Simulation summary

With mTASK, we obtain for Pd substituting for Al (site 2 of 3) in Al4CO4 (space group Cmc21) (1 in 24) (remark: doubtful) a computed largest Eg near the Fermi energy of 2.961 eV.
Calculations on an As-for-N substitution (As_N) (site 2 of 3) in Hf4Zr2CN5 (space group #12) (1 of 15 replaced) with DFT-LDA yield a DOS within ~0.4 eV of EF of 0.286 states/eV per atom.
With SevenNet-0+D3(BJ) (machine-learned potential), we obtain for the (110) surface plane of RbAlS2 (space group #40) (t_film = 13.1 Å) a surface energy γ of 0.62 J/m2.
With HSE, we obtain for a neutral C-site vacancy (V_C) in Sc4CNO2 (space group #139) (40-atom host supercell, chemical potentials taken from the elemental phases) (remark: doubtful: it includes the strain energy of another functional's geometry) an energy of formation of 1.98 eV.
With AM05, we obtain for Ca substituting for Sr in BaSrPtZn (space group R3m) (1 in 7) a DOS within ~0.4 eV of EF of 0.594 states/eV per atom.
With GGA-PBEsol, we obtain for Pd13Te3 (space group #227) a DOS within ~0.4 eV of EF of 0.583 states/eV per atom.
Calculations on an Al-for-Hg substitution (Al_Hg) in a sheet of HgI2 (mercury diiodide) (1 of 8 replaced) with r²SCAN yield an a of 8.892 angstrom, a thickness between the outermost atoms of 7.369 angstrom, a doped-site bond distance d_avg, averaged over the 4 nearest neighbours of 2.557 angstrom and a ΔA_atom/A_atom of -1.046 %.
With r²SCAN, we obtain for Br substituting for O (site 4 of 5) in LiHFeAsO5 (space group P-1) (1 in 20) (remark: not the ground state) a net spin magnetisation per cell of 19 μB and a max. atomic spin moment ms of 4.063 μB.
Calculations on Ti6PdBi (space group #200) with DFT-LDA yield a DOS within ~0.4 eV of EF of 1.191 states/eV per atom.
Calculations on the (10-10) surface plane of AgAlSe2 (silver aluminium diselenide) (space group #166) (t_film = 5.4 Å) with DFT-LDA yield a work function Φ of 5.14 eV.
Calculations on the (001) surface plane of Sn3Sb2As (space group #139) (t_film = 17.9 Å) with r²SCAN (remark: doubtful) yield a DOS within ~0.2 eV of EF of 0.467 states/eV per atom.
Calculations on the (10-10) surface plane of LaRuIn (space group #189) (t_film = 19.3 Å) with r2SCAN+SOC yield a DOS within ~0.2 eV of EF of 0.589 states/eV per atom.